We ran r2SCAN+rVV10 on sulvanite-type copper tantalum selenide(110) and found that its γ_surf is 0.77 J m-2.
We ran r²SCAN on InTi2C MAX phase(20-21) and found that its γ_surf is 1.97 J m-2.
When the (11-3) surface of BaSeF in C2/m is calculated with r²SCAN (remark: perhaps lowered by a distortion), the γ_surf is 0.24 J m-2.
We ran r2SCAN+rVV10 on ordered GaSe0.75S0.25(001) in P2/m, No. 10 and found that its γ_surf is 0.12 J m-2.
We ran r²SCAN on a (111)-oriented surface of Ba4Mo6O19 (barium molybdenum oxide) in I23, No. 197 (remark: may be polar) and found that its γ_surf is 0.83 J m-2.
When the (110) surface of MnTiN2 in I-42d is calculated with r²SCAN, the γ_surf is 1.96 J m-2.
We ran r²SCAN on ullmannite-type IrBiSe(100) and found that its γ_surf is 0.97 J m-2.
When a (01-15)-oriented surface of CaSc3O4 (calcium scandium oxide) in R-3m, No. 166 is calculated with r²SCAN, the γ_surf is 0.96 J m-2.
We ran r²SCAN on Ge3P5(10-1) in C2/m, No. 12 and found that its γ_surf is 0.09 J m-2.
We ran r2SCAN+rVV10 on GaInPtCa2As3(11-21) in P-6m2, No. 187 and found that its γ_surf is 0.99 J m-2.
We ran r²SCAN on the (10-11) surface of Be2Si2C3 in R3m (remark: may be polar) and found that its γ_surf is 2.52 J m-2.
We ran r²SCAN on the (101) surface of TiW7 in P4/mmm and found that its γ_surf is 3.74 J m-2.
We ran r2SCAN+rVV10 on Te4S(310) in C2, No. 5 and found that its γ_surf is 0.26 J m-2.
We ran r²SCAN on a (001)-oriented surface of WBe2 intermetallic in I4/mmm, No. 139 and found that its γ_surf is 2.07 J m-2.
When the (131) surface of CrB in Cmcm (no spin) is calculated with PBEsol, the γ_surf is 3.79 J m-2.
When a (001)-oriented surface of Cs2Rb2TiO4 (cesium rubidium titanium oxide) in P-1, No. 2 is calculated with r²SCAN, the γ_surf is 0.31 J m-2.